rhombohedral AgNiTe2 (silver nickel telluride) [R-3m], Pb_Ag, 1 in 7 by PET-OMat-S (machine-learned potential) => ΔE_sub -0.16 eV